Task: estimate the G0W0+BSE result for Mg2SSe (R-3m) (biaxially strained by -0.5% in the (0001) plane).
Answer: n(589 nm) with excitonic effects 2.563

Task: estimate the DFT (r2SCAN) result for MnCd3Te4 (P-43m) (remark: not the ground state).
Answer: ΔE_f -0.6 eV per atom

Q: What does DFT (PBEsol) give for ZrInSi2 (P4/mmm) (remark: doubtful)?
A: The average electron speed at the Fermi level is 6.081 10⁵ m/s.

Q: What does DFT (PBEsol) give for KIrS2 (R3m) (-1.5% [0001] uniaxial strain)?
A: The E_strain is 1.343 meV per atom and the axial stress under uniaxial loading (tensile positive) is -1.280 GPa.

Task: estimate the DFT (PBEsol) result for Mg4STe3 (Pmn21).
Answer: bulk modulus B 41 GPa

Experimentally, AgSbSe2 (Fm-3m) has a formation enthalpy of -91 kJ/mol (298 K, EMF).
Q: What does DFT (PBEsol) give for AgSbSe2 (Pnma)?
A: The ΔE_f is -0.2 eV per atom.

Q: What does DFT (PBEsol) give for AgGaSeTe (I212121)?
A: The Debye temperature (elastic) is 193.5 K.

Q: What does DFT (PBEsol) give for K2HgCl4 (C2/m)?
A: The ΔE_f is -1.4 eV per atom.

Q: What does HSE12 give for MoSi2-type Cr2Al (+1% [100] uniaxial strain) (remark: without LO-TO splitting)?
A: The top zone-centre optical mode is 450 cm^-1.

Task: estimate the DFT (PBEsol) result for CoPdNi2 (R3m) (+2.4% biaxial strain in the (0001) plane, other dimensions held).
Answer: lowest zone-center optical phonon frequency (negative if imaginary) 77.44 cm^-1

Q: What does r²SCAN+D3(BJ) give for Pt2Br5ClI2 (Cm)?
A: The arithmetic mean of the Voigt and Reuss shear moduli is 12.84 GPa, the VRH-averaged elastic modulus E is 33.01 GPa, the maximum zone-centre vibrational frequency of the computational cell is 264.1 cm^-1, the enthalpy of mixing ΔH_mix from the C2/m end members PtCl3I and PtBr3I is 7.543 meV per atom and the Poisson's ratio (Hill) is 0.285.

Q: What does DFT (r2SCAN) give for Cd2GeSiAs2P2 (C2)?
A: The average distance d_avg from P to the 4 nearest atoms is 2.446 Å and the average distance d_avg from As to the 4 nearest atoms is 2.512 Å.

Q: What does DFT-LDA give for C40 VSi2 (-1.2% [11-20] uniaxial strain)?
A: The electronic DOS in a window of about ±0.2 eV centered on the Fermi energy is 0.589 states/eV per atom, the E_strain is 2.260 meV per atom and the axial stress under uniaxial loading (tensile positive) is -4.814 GPa.

Q: What does hybrid DFT (HSE06) give for TlGa3Al2N6 (P3m1)?
A: The computed band gap E_g is 1.1 eV.

Q: What does DFT (PBEsol) give for Cu5In (C2/m)?
A: The V/N is 13 A^3/atom.

Q: What does DFT (r2SCAN) give for Al7PAs5Sb (R3m)?
A: The hole effective mass (harmonic mean over directions) is 0.302 m₀.

Q: What does HSEsol give for Al3B2P3As2 (R3m) (-1.5% biaxial strain in the (0001) plane)?
A: The lowest zone-center optical phonon frequency (negative if imaginary) is 64.98 cm^-1.

Q: What does BEEF-vdW give for BaHfV2O8 (P-3m1) (biaxially strained by -1% in the (10-10) plane)?
A: The E_strain is 1.285 meV per atom and the average in-plane normal stress (+ tensile, − compressive) is -1.015 GPa.

Q: What does r²SCAN+D3(BJ) give for TiNbVW (F-43m) (at 1.5 GPa)?
A: The computed band gap E_g is 0.0 eV.

Task: estimate the DFT (PBEsol) result for SrLaS2F (P4/nmm) (remark: without LO-TO splitting).
Answer: top zone-centre optical mode 371 cm^-1

Task: estimate the HSE06+D3 result for GaBrI2 (C2/m) (at 3 GPa).
Answer: V/N 34 A^3/atom

Task: estimate the hybrid DFT (HSE06) result for InAl4PAs4 (Cm).
Answer: average distance d_avg from Al to the 4 nearest atoms 2.450 Å

Task: estimate the HSE12s+SOC result for Hf2TaWC4 (Cmmm).
Answer: electronic DOS in a window of about ±0.2 eV centered on the Fermi energy 0.254 states/eV per atom

Task: estimate the hybrid DFT (HSE06) result for TaTiW8 (P-1).
Answer: electronic DOS in a window of about ±0.2 eV centered on the Fermi energy 0.381 states/eV per atom

Task: estimate the SevenNet-l3i5 (machine-learned potential) result for In3Ga4SbAs6 (Cm).
Answer: ΔE_f -0.3 eV per atom

Task: estimate the DFT (PBEsol) result for Zn8SeTe7 (P-42m).
Answer: C13 41.27 GPa, C33 72.83 GPa, C44 32.95 GPa, Poisson's ratio (Hill) 0.295, polycrystalline longitudinal elastic wave velocity v_l 3.850 km s⁻¹ and aggregate shear-wave velocity V_S 2.075 km s⁻¹

Q: What does MS1 give for PdAuCuSn2 (P3m1)?
A: The electronic DOS in a window of about ±0.2 eV centered on the Fermi energy is 0.271 states/eV per atom.

Q: What does r²SCAN+D3(BJ) give for Hf3TiO8 (C2/m) ((001) in-plane biaxial strain of -2.4%, no out-of-plane cell relaxation)?
A: The computed lowest direct bandgap is 3.263 eV.

Task: estimate the PET-OMat-S (machine-learned potential) result for kesterite Cu2CdGeS4.
Answer: ΔE_f -0.4 eV per atom

Q: What does DFT (r2SCAN) give for BaZn3Si (I4mm) (remark: doubtful: two programs disagree under PBEsol)?
A: The ρ_calc is 5.714 g cm⁻³, the average nearest-neighbor distance ⟨d_NN⟩ is 2.750 Å and the average first-shell bond length around the Zn site is 2.617 Å.

Task: estimate the DD-PBE0 result for AlGaSe2 (Cm).
Answer: computed band gap E_g 2.5 eV

Q: What does r²SCAN+D4 give for SrSeO4 (I41/a)?
A: The lowest zone-center optical phonon frequency (negative if imaginary) is 106.4 cm^-1, the orientationally averaged electronic relative permittivity ε_r,∞ is 2.971, the long-wavelength refractive index n_∞ averaged over polarisation directions is 1.724 and the refractive index difference n_e − n_o is -0.014.